DFT results

At the r2SCAN level, Fe2Pd3Pt2Ni in Pmm2 shows a theoretical density of 13.11 g/cm³, an average nearest-neighbor distance ⟨dNN⟩ of 2.613 Å, an a-axis lattice constant of 2.707 Å, a b-axis length of 5.397 Å, a lattice parameter c of 7.629 Å and a ⟨d⟩ from the Pd site to its 13 NNs of 2.781 Å. At the r2SCAN level, Sn in C2/m shows a theoretical density of 5.354 g/cm³, an average nearest-neighbor distance ⟨dNN⟩ of 2.830 Å, an a-axis lattice constant of 16.66 Å, a b-axis length of 4.660 Å, a lattice parameter c of 7.644 Å and an interaxial angle β in the conventional cell of 96.84 °. Experimentally, Sn (white, I41/amd) has a density of 7298 kg/m³ (293 K). According to PBEsol, Hf3Ru4Zn in R-3m has a theoretical density of 13.31 g/cm³, an average nearest-neighbor distance ⟨dNN⟩ of 2.659 Å, an a-axis lattice constant of 4.476 Å and a mean distance between the Hf site and its first-shell neighbors of 2.871 Å. At the PBEsol level, WAu8 in I4/mmm shows a theoretical density of 19.22 g/cm³, an average nearest-neighbor distance ⟨dNN⟩ of 2.802 Å, an a-axis lattice constant of 8.962 Å, a lattice parameter c of 3.785 Å and a ⟨d⟩ from the W site to its 12 NNs of 2.844 Å. At the HSE06 level, BaCa2AlO4F in I4/mcm shows a theoretical density of 4.502 g/cm³, an average nearest-neighbor distance ⟨dNN⟩ of 2.090 Å, an a-axis lattice constant of 6.653 Å, a lattice parameter c of 10.92 Å and a ⟨d⟩ from the Al site to its 4 NNs of 1.777 Å. According to r2SCAN, Lu3PBi2 in P-3m1 has a theoretical density of 10.13 g/cm³, an average nearest-neighbor distance ⟨dNN⟩ of 2.945 Å, an a-axis lattice constant of 4.188 Å, a lattice parameter c of 10.52 Å and a ⟨d⟩ from the Lu site to its 6 NNs of 2.990 Å. According to r2SCAN, Cu3SbS4 in Amm2 (Ima2 order) (remark: doubtful: a label or description may not fit the structure that was computed) has a theoretical density of 4.908 g/cm³ and an average nearest-neighbor distance ⟨dNN⟩ of 2.300 Å. Experiment gives Cu3SbS4 (famatinite, I-42m) a density of 4.52 g/cm³. At the HSE06 level, Cd2Zn3Te2O3 in P1 shows a theoretical density of 6.378 g/cm³, an average nearest-neighbor distance ⟨dNN⟩ of 2.158 Å, an a-axis lattice constant of 5.637 Å, a b-axis length of 6.187 Å, a lattice parameter c of 6.428 Å and a mean distance between the Cd site and its first-shell neighbors of 2.309 Å. At the r2SCAN level, CoNi4Pd3 in Cmmm shows a theoretical density of 10.27 g/cm³, an average nearest-neighbor distance ⟨dNN⟩ of 2.548 Å, an a-axis lattice constant of 7.141 Å, a b-axis length of 7.492 Å, a lattice parameter c of 3.705 Å and a ⟨d⟩ from the Pd site to its 12 NNs of 2.606 Å. At the PBEsol level, Y3MoSe6 in R-3 shows a theoretical density of 5.673 g/cm³, an average nearest-neighbor distance ⟨dNN⟩ of 2.650 Å, an a-axis lattice constant of 12.13 Å, a lattice parameter c of 11.52 Å and a mean distance between the Se site and its first-shell neighbors of 2.949 Å. At the r2SCAN+D3(BJ) level, Ge3TeS3Se2 in P3m1 shows a theoretical density of 5.044 g/cm³, an average nearest-neighbor distance ⟨dNN⟩ of 2.504 Å, an a-axis lattice constant of 3.502 Å, a lattice parameter c of 18.59 Å and a ⟨d⟩ from the Ge site to its 6 NNs of 2.540 Å. At the r2SCAN level, PtCu2Al4 in C2/m shows a theoretical density of 7.262 g/cm³, an average nearest-neighbor distance ⟨dNN⟩ of 2.570 Å, an a-axis lattice constant of 8.476 Å, a b-axis length of 2.857 Å, a lattice parameter c of 8.152 Å and an interaxial angle β in the conventional cell of 94.98 °.